First-principles data

We ran DFT (PBEsol) on Ti2VAu (space group P42/mmc, No. 131) and found that its bulk modulus is 172 GPa. We ran MACE-MPA-0 (machine-learned potential) on Ag2Fe2SeTe3 (space group C2, No. 5) (remark: not the ground state) and found that its bulk modulus is 41 GPa. When RhCu3Al4 (space group P4/mmm, No. 123) is calculated with MACE-MPA-0 (machine-learned potential), the bulk modulus is 136 GPa. When CsZnInBr6 (space group P312, No. 149) is calculated with PET-OMAD-S (machine-learned potential), the bulk modulus is 15 GPa. We ran PET-OMAD-S (machine-learned potential) on zirconium trialuminide (space group R-3m, No. 166) and found that its bulk modulus is 95 GPa. We ran DFT (PBEsol) on PtAlO2 (space group R-3m, No. 166) and found that its bulk modulus is 235 GPa. We ran DFT (PBEsol) on Ga2Te3 (space group Imm2) and found that its bulk modulus is 28 GPa. When Zr7In (space group Fm-3m) is calculated with DFT (PBEsol), the bulk modulus is 100 GPa. When CaMgS2 (space group P4/mmm) is calculated with DFT (PBEsol), the bulk modulus is 68 GPa. We ran DFT (PBEsol) on SrGeN2 (space group I-42d, No. 122) and found that its bulk modulus is 116 GPa. When NbV3C4 (space group Pmm2, No. 25) is calculated with PET-OMat-S (machine-learned potential), the bulk modulus is 194 GPa. We ran r2SCAN meta-GGA on antiperovskite Sr3SnO and found that its bulk modulus is 49 GPa. When Sr2CdPbS4 (space group P2/m, No. 10) is calculated with PET-OMAD-S (machine-learned potential), the bulk modulus is 58 GPa. We ran HSE06 hybrid DFT on BaMnCoP2 (space group I-4m2, No. 119) and found that its bulk modulus is 97 GPa. When Ir2InGe (space group P4/mmm, No. 123) is calculated with MACE-MPA-0 (machine-learned potential), the bulk modulus is 215 GPa. We ran DFT (PBEsol) on TiMoCN (space group I-4m2, No. 119) and found that its bulk modulus is 327 GPa.